Within HSE06, the (101) surface of LaZnPO (P4/nmm) (3.6 Å film) is found to have a surface formation energy of 0.7 J/m².
Within optB88-vdW, the (100) surface of Hf3CoGe2 (Pnma) (15.8 Å film) (remark: doubtful: it includes the strain energy of another functional's geometry) is found to have a surface formation energy of 1.9 J/m².
Within LDA, the (010) facet of Ni<sub>2</sub>TiHf (No. 11) (5.9-Å-thick slab) (remark: doubtful: it includes the strain energy of another functional's geometry) is found to have a surface formation energy of 2.4 J/m².
Within optB88-vdW, the (010) facet of AuYSrSe<sub>3</sub> (No. 11) (4.1-Å-thick slab) (remark: doubtful: it includes the strain energy of another functional's geometry) is found to have a surface formation energy of 0.7 J/m².
Within GAM, the (10-11) facet of Rh<sub>3</sub>W (No. 194) (15.9-Å-thick slab) (remark: doubtful: it includes the strain energy of another functional's geometry) is found to have a surface formation energy of 3.0 J/m².
The (001) facet of RhTi<sub>2</sub> (No. 139) (4.8-Å-thick slab) was studied in PBEsol, where its surface formation energy equals 2.7 J/m².
The (100) facet of Ni<sub>3</sub>Pt<sub>4</sub>Fe (No. 139) (9.5-Å-thick slab) was studied in HSE06 (remark: doubtful: it includes the strain energy of another functional's geometry), where its surface formation energy equals 2.0 J/m².
The (11-20) facet of BeK<sub>2</sub>Rb<sub>2</sub>As<sub>2</sub> (No. 166) (14.2-Å-thick slab) was studied in PET-OMAD-S (machine-learned potential), where its surface formation energy equals 0.3 J/m².
The (100) facet of IrMgP (No. 62) (12.7-Å-thick slab) was studied in PET-OMat-S (machine-learned potential), where its surface formation energy equals 1.1 J/m².
The (010) facet of HgCdMg<sub>2</sub>Se<sub>4</sub> (No. 8) (6.4-Å-thick slab) was studied in PBEsol, where its surface formation energy equals 0.4 J/m².
Within PBEsol, the (001) facet of Pd<sub>5</sub>Te<sub>2</sub> (No. 12) (11.8-Å-thick slab) (remark: doubtful: a label or description may not fit the structure that was computed) is found to have a surface formation energy of 0.8 J/m².
The (100) facet of Pt<sub>3</sub>Fe (No. 139) (3.9-Å-thick slab) was studied in LDA (remark: doubtful: it includes the strain energy of another functional's geometry), where its surface formation energy equals 2.7 J/m².
Within r2SCAN, the (100) facet of BiAu<sub>2</sub>Y<sub>2</sub> (No. 127) (11.8-Å-thick slab) is found to have a surface formation energy of 1.1 J/m².
Within PET-OMAD-S (machine-learned potential), the (110) facet of chalcopyrite CdSiP<sub>2</sub> (6.0-Å-thick slab) is found to have a surface formation energy of 0.8 J/m².
Within HSE06, the (001) facet of NiPt<sub>2</sub>Y<sub>3</sub> (No. 11) (10.5-Å-thick slab) (remark: doubtful: it includes the strain energy of another functional's geometry) is found to have a surface formation energy of 1.4 J/m².
Within PET-OMat-S (machine-learned potential), the (110) facet of NiCo<sub>2</sub> (No. 139) (3.4-Å-thick slab) is found to have a surface formation energy of 2.5 J/m².
The (100) surface of Hf2PdCu2 (P4/mbm) (13.6 Å film) was studied in r2SCAN, where its surface formation energy equals 2.0 J/m².
Within PET-OMat-S (machine-learned potential), the (100) facet of InZnAu<sub>2</sub>Ba (No. 119) (9.0-Å-thick slab) is found to have a surface formation energy of 0.6 J/m².
Within PBEsol+D3, the (110) facet of Rb<sub>3</sub>BAs<sub>2</sub> (No. 15) (13.0-Å-thick slab) (remark: doubtful: it includes the strain energy of another functional's geometry) is found to have a surface formation energy of 0.3 J/m².
Within TM, the (100) facet of RuHf<sub>2</sub>Si<sub>2</sub> (No. 127) (12.5-Å-thick slab) (remark: doubtful: it includes the strain energy of another functional's geometry) is found to have a surface formation energy of 2.8 J/m².
The (010) surface of Ti2NiAs (P21/m) (7.1 Å film) was studied in r2SCAN, where its surface formation energy equals 2.0 J/m².
Within PET-OMat-S (machine-learned potential), the (100) facet of CoPSe (No. 14) (16.6-Å-thick slab) is found to have a surface formation energy of 0.5 J/m².
The (10-10) facet of Sc<sub>8</sub>Te (No. 189) (14.5-Å-thick slab) was studied in r2SCAN, where its surface formation energy equals 1.4 J/m².
Within SevenNet-0 (machine-learned potential), the (100) facet of NiMgO<sub>3</sub> (No. 62) (5.1-Å-thick slab) is found to have a surface formation energy of 0.8 J/m².
Within HISS+SOC, the (11-20) facet of Cd<sub>2</sub>MgS<sub>2</sub>Te (No. 156) (10.6-Å-thick slab) (remark: doubtful: it includes the strain energy of another functional's geometry) is found to have a surface formation energy of 0.3 J/m².
The (10-10) facet of ZnNi<sub>3</sub>Sc<sub>2</sub> (No. 194) (12.9-Å-thick slab) was studied in HSE06 (remark: doubtful: it includes the strain energy of another functional's geometry), where its surface formation energy equals 1.8 J/m².
The (100) surface of Ru3Rh (Imm2) (5.4 Å film) was studied in PBEsol, where its surface formation energy equals 3.6 J/m².
The (110) facet of Co<sub>5</sub>NbSc<sub>4</sub> (No. 123) (8.7-Å-thick slab) was studied in r2SCAN, where its surface formation energy equals 2.0 J/m².
Within r2SCAN+D3(BJ), the (110) facet of Ti<sub>4</sub>CO (No. 109) (4.9-Å-thick slab) (remark: doubtful: it includes the strain energy of another functional's geometry) is found to have a surface formation energy of 3.1 J/m².
Within r2SCAN+SOC, the (11-20) surface of BaAgBi (P-6m2) (4.9 Å film) (remark: doubtful: it includes the strain energy of another functional's geometry) is found to have a surface formation energy of 0.6 J/m².
Within r2SCAN+D3(BJ)-ATM, the (001) surface of SrPO3F (P21/c) (3.4 Å film) is found to have a surface formation energy of 0.5 J/m².
The (001) facet of Nb<sub>2</sub>Hf<sub>2</sub>C<sub>3</sub> (No. 12) (5.3-Å-thick slab) was studied in HSE06 (remark: doubtful: it includes the strain energy of another functional's geometry), where its surface formation energy equals 2.5 J/m².